Simulation summary

- orthorhombic bismuth metasilicate (Cmc2_1): r2SCAN+rVV10 total magnetic moment per atom 0.00 μB/atom
- monoclinic I3LaY (C2/m): r2SCAN+rVV10 ρ_calc 5.18 g/cm^3, signed distance to the hull of all other phases (positive above) 60 meV atom⁻¹, cohesive energy per atom 3.96 eV per atom
- O3-NaTiO2 (R-3m): r2SCAN+U volume 11.0 Å³/atom
- tetragonal FeN2Sm (P4/mmm): r2SCAN meta-GGA ρ_calc 7.91 g/cm^3, signed distance to the hull of all other phases (positive above) 54 meV atom⁻¹, DOS at EF 0.10 per eV per atom
- CsNbO3 (P4mm): the learned potential PET-MAD ΔE_MLIP (lowest alternative structure found minus the crystal, both MLIP-relaxed only) -3 meV atom⁻¹
- Be2BCN (P63/mmc): HSE06 hybrid DFT formation energy from the elements -0.66 eV per atom
- orthorhombic B2MoO6 (Pmn2_1): HSE06 hybrid DFT theoretical smallest direct gap 4.36 eV
- Ba3Tm4O9 (R3): GGA-PBEsol (remark: 4f levels left out) theoretical smallest direct gap 3.69 eV